Computed values

formula & symmetry & case & functional & remark & result \\
\hline
copper vanadium oxide (CuV$_2$O$_6$) & P$\bar{1}$ & - & DFT (PBEsol) & - & calculated electronic band gap 0.53 eV \\
rubidium chromium chloride (RbCrCl$_3$) & C2/c & (110) surface plane, 12.0 Å thick film & r2SCAN+rVV10 & not the ground state & total magnetic moment per atom 0.80 Bohr magnetons per atom \\
beta-FeB$_4$O$_7$ & - & copper-on-iron substitution (Cu$_{\mathrm{Fe}}$), on 1 of 4 sublattice sites & r2SCAN+rVV10 & doubtful: the run may have ended in a false, metastable or unconverged electronic or spin state & maximum spin magnetic moment on a single atom 3.603 Bohr magnetons \\
strontium titanium chromium oxide (Sr$_2$TiCrO$_6$) & Fm$\bar{3}$m & sulfur-on-oxygen substitution (S$_{\mathrm{O}}$), on 1 of 24 sublattice sites & r2SCAN meta-GGA & - & density of states N(E) averaged over approximately E$_F$ ± 0.4 eV 0.183 states/eV per atom; spin polarization ratio near the Fermi energy 98.88 %; net spin magnetisation per cell 8 Bohr magnetons; maximum spin magnetic moment on a single atom 1.915 Bohr magnetons \\